At the r2SCAN+rVV10 level, La<sub>5</sub>CoAu<sub>2</sub> (space group #55) shows a formation energy of -0.47 eV/atom.